Computed values

CeRh (space group Cmcm) by r2SCAN → 5d-projected local density of states at the Fermi level per eV per cerium atom 0.55, 4f-projected local density of states at the Fermi level per eV per cerium atom 2.14, 4d-projected local density of states at the Fermi level per eV per rhodium atom 0.12
Ag1 Cr1 Ti2 (space group P4/mmm, No. 123) by r2SCAN → 3d-projected local density of states at the Fermi level per eV per titanium atom 0.80, 3d-projected local density of states at the Fermi level per eV per chromium atom 0.27, 4d-projected local density of states at the Fermi level per eV per silver atom 0.052